1. GaIn2P2As [Imm2, #44]: SevenNet-0 (machine-learned potential) E_form -0.27 eV/atom
2. Ga3AlN2Sb2 [Cm]: PET-MAD-S 1.6 (machine-learned potential) E_form -0.11 eV/atom